Computed values

We ran MACE-MPA-0 (machine-learned potential) on Re2V in Fd-3m, No. 227 and found that its formation enthalpy is 0.20 eV/atom.

When V2ZrTe4 in Cm, No. 8 is calculated with PBEsol, the formation enthalpy is -0.52 eV/atom.

When Ca2BaNP in P4/mmm, No. 123 is calculated with RPA@r2SCAN, the formation enthalpy is -0.91 eV/atom.

When Ba4SbAsBr2 in I-4m2, No. 119 is calculated with LDA, the formation enthalpy is -1.81 eV/atom.

We ran HSE06+D3(BJ) on ordered Hf0.5Ti0.5Te2 in P2/c, No. 13 (remark: doubtful: it includes the strain energy of another functional's geometry) and found that its formation enthalpy is -0.87 eV/atom.

We ran PBEsol on TlPbI3 in Cmcm and found that its formation enthalpy is -0.79 eV/atom.

We ran r2SCAN on MnFe3Co in I4mm (remark: doubtful: the run may have ended in a false, metastable or unconverged electronic or spin state) and found that its formation enthalpy is 0.02 eV/atom.

When GaAu4Mg3 in P4/mmm, No. 123 is calculated with r2SCAN, the formation enthalpy is -0.48 eV/atom.

Experiment gives CdS (ZnS type) a formation enthalpy of -0.84 eV/atom. We ran MACE-MPA-0 (machine-learned potential) on CdS (cadmium(II) sulfide) in P3m1, No. 156 and found that its formation enthalpy is -0.65 eV/atom.

When CrZn2S4 in I-42m, No. 121 is calculated with LDA (remark: doubtful: it includes the strain energy of another functional's geometry), the formation enthalpy is -0.55 eV/atom.

We ran r2SCAN on Ga2O6BrCl in R3m and found that its formation enthalpy is -0.08 eV/atom.

We ran r2SCAN+rVV10 on Bi3S4 in C2/m, No. 12 and found that its formation enthalpy is -0.37 eV/atom.

We ran MACE-MPA-0 (machine-learned potential) on Sn5Ge10C in P3m1, No. 156 and found that its formation enthalpy is 0.25 eV/atom.

We ran PBEsol on Cd2CuV in P4/mmm, No. 123 and found that its formation enthalpy is 0.28 eV/atom.

When Sc2Rh4SnGe in P4/nmm is calculated with r2SCAN, the formation enthalpy is -0.93 eV/atom.

When LaYNa2Te4 in P2/m, No. 10 is calculated with MACE-MPA-0 (machine-learned potential), the formation enthalpy is -1.40 eV/atom.

When V2NbC in Cmcm, No. 63 is calculated with MS-B86bl (remark: doubtful: it includes the strain energy of another functional's geometry), the formation enthalpy is -0.40 eV/atom.

When GaTa3C2 in P63/mmc, No. 194 is calculated with LDA (remark: doubtful: it includes the strain energy of another functional's geometry), the formation enthalpy is -0.66 eV/atom.

When MgAu2Al in Fm-3m is calculated with HSE06, the formation enthalpy is -0.49 eV/atom.

We ran r2SCAN on Cu4CdMgP4 in C2/m, No. 12 and found that its formation enthalpy is -0.13 eV/atom.

We ran PBEsol on Cu3RhTiHf in P4mm, No. 99 and found that its formation enthalpy is -0.33 eV/atom.

When Al5SeP4 in R-3m, No. 166 is calculated with GAM (remark: doubtful: it includes the strain energy of another functional's geometry), the formation enthalpy is 0.34 eV/atom.

When CdIn4Sb4Se in R3m is calculated with LDA (remark: doubtful: it includes the strain energy of another functional's geometry), the formation enthalpy is -0.15 eV/atom.

When CdMgSi2As4 in Aem2, No. 39 is calculated with PBEsol, the formation enthalpy is -0.15 eV/atom.

When Sn3In3Pd4 in P3m1, No. 156 is calculated with PBEsol, the formation enthalpy is -0.44 eV/atom.

We ran SG4 on semseyite (Pb9Sb8S21) and found that its formation enthalpy is -0.37 eV/atom.

When Ru4K2As3P in Amm2, No. 38 is calculated with WC (remark: doubtful: it includes the strain energy of another functional's geometry), the formation enthalpy is -0.42 eV/atom.

We ran r2SCAN+D3(BJ) on C4H9P7 in P21/m, No. 11 (remark: doubtful: it includes the strain energy of another functional's geometry) and found that its formation enthalpy is 0.19 eV/atom.

When Cu3In2 in R-3m, No. 166 is calculated with PBEsol, the formation enthalpy is 0.25 eV/atom.

When SnAg6 in R-3m, No. 166 is calculated with PET-OMat-S (machine-learned potential), the formation enthalpy is 0.00 eV/atom.

When In7MgCaSr in P-4m2, No. 115 is calculated with BEEF-vdW (remark: doubtful: it includes the strain energy of another functional's geometry), the formation enthalpy is -0.19 eV/atom.

When PbLi2Si in F-43m, No. 216 is calculated with r2SCAN, the formation enthalpy is 0.03 eV/atom.